Calculated properties

## copper (#225), N-O pair (interstitial N and interstitial O), supercell of 108 sites, d(N–O) = 2.67 Å, 2 host neighbors in common, CN(N–Cu) = 6, CN(O–Cu) = 6
RPBE on rescaled r2SCAN geometries results
remark: not checked against measurements
binding energy (positive for attraction): 0.023 eV

## one Rh atom on free-standing pristine graphene, at 4% biaxial tension
HSE06+rVV10 on r2SCAN+rVV10 geometries results
remark: the same calculation in r2SCAN+rVV10 missed its lab check
maximum binding energy over all sites, relative to the free atom (positive = bound): 1.68 eV
energy at the top of the pass-through barrier, relative to the atom far from the sheet: 5.09 eV

## 1H-MoTe$_{2}$ monolayer, free-standing, with one top-side Te point vacancy and one Al atom
r2SCAN+rVV10 results
remark: this method missed its lab check
maximum binding energy over all sites, relative to the free atom (positive = bound): 4.03 eV
energy at the top of the pass-through barrier, relative to the atom far from the sheet: -0.81 eV
energy of the Al atom at its global minimum site, bulk Al as reference: -0.30 eV
energy relative to bulk Al at the transition state for passing through: 2.92 eV
relative energy of the deepest site (zero: adatom on pristine sheet): -2.57 eV
energy relative to an adatom on the pristine sheet at the transition state for passing through: 0.65 eV

## one Ir atom on a free-standing 1H-WSe$_{2}$ monolayer with a top-bottom Se vacancy pair at the closest possible separation
RPBE on r2SCAN+rVV10 geometries results
remark: the same calculation in r2SCAN+rVV10 missed its lab check
maximum binding energy over all sites, relative to the free atom (positive = bound): 4.45 eV
energy at the top of the pass-through barrier, relative to the atom far from the sheet: -3.36 eV
relative energy of the deepest site (zero: adatom on pristine sheet): -2.61 eV
energy relative to an adatom on the pristine sheet at the transition state for passing through: -1.52 eV

## aluminum (#225), B-O pair (interstitial B and interstitial O), 108-site supercell, B–O distance 2.62 Å, no shared host neighbors, B coordinated by 4 Al and O by 4 Al
r2SCAN meta-GGA results
remark: not checked against measurements
binding energy (positive for attraction): -0.564 eV

## Pd adatom on free-standing 1H-MoS$_{2}$ monolayer with a θ = 21.8° 5-7 tilt GB featuring Mo-Mo bonds
HSE06+rVV10 on r2SCAN+rVV10 geometries results
remark: the same calculation in r2SCAN+rVV10 missed its lab check
maximum binding energy over all sites, relative to the free atom (positive = bound): 3.57 eV
energy at the top of the pass-through barrier, relative to the atom far from the sheet: -1.61 eV
relative energy of the deepest site (zero: adatom on pristine sheet): -1.41 eV
energy relative to an adatom on the pristine sheet at the transition state for passing through: 0.55 eV

## Ir (Fm-3m), Ti-C pair (Ti on Ir's site and interstitial C), 108-site supercell
r2SCAN meta-GGA results
remark: not checked against measurements; the interaction reaches far, so further shells and periodic images may matter
E$_{bind}$ for the most energetically favourable geometry found (positive if bound): 0.311 eV

## 1H-MoSe$_{2}$ monolayer, free-standing, with one top-side Se point vacancy and one Ta atom
HSE06+rVV10 on r2SCAN+rVV10 geometries results
remark: the same calculation in r2SCAN+rVV10 missed its lab check
maximum binding energy over all sites, relative to the free atom (positive = bound): 6.57 eV
relative energy of the deepest site (zero: adatom on pristine sheet): -4.17 eV

## single Li atom on S-deficient freestanding monolayer 1T-ZrS$_{2}$, one S atom removed from the top surface
HSE06+rVV10 on r2SCAN+rVV10 geometries results
remark: the same calculation in r2SCAN+rVV10 missed its lab check
maximum binding energy over all sites, relative to the free atom (positive = bound): 2.88 eV
energy at the top of the pass-through barrier, relative to the atom far from the sheet: -0.85 eV
relative energy of the deepest site (zero: adatom on pristine sheet): 0.07 eV
energy relative to an adatom on the pristine sheet at the transition state for passing through: 2.10 eV

## one Rh atom on free-standing monolayer h-BN with a four-atom hole (one B and its three neighbours)
rev-vdW-DF2 on r2SCAN+rVV10 geometries results
remark: the same calculation in r2SCAN+rVV10 missed its lab check
maximum binding energy over all sites, relative to the free atom (positive = bound): 4.74 eV
relative energy of the deepest site (zero: adatom on pristine sheet): -3.41 eV

## one Sb atom on a free-standing 1H-TaS$_{2}$ sheet with an O impurity on one S site of the upper surface
rev-vdW-DF2 results
remark: the same calculation in r2SCAN+rVV10 missed its lab check; a site away from the opening is lower
maximum binding energy over all sites, relative to the free atom (positive = bound): 2.43 eV
energy of the Sb atom at its global minimum site, bulk Sb as reference: 0.49 eV
relative energy of the deepest site (zero: adatom on pristine sheet): 0.03 eV

## single Na atom on unsupported 1H-phase WS$_{2}$ monolayer with a pore left by removing one W and its full shell of six S
rev-vdW-DF2 on r2SCAN+rVV10 geometries results
remark: the same calculation in r2SCAN+rVV10 missed its lab check; the empty opening is metastable
maximum binding energy over all sites, relative to the free atom (positive = bound): 2.95 eV
relative energy of the deepest site (zero: adatom on pristine sheet): -2.19 eV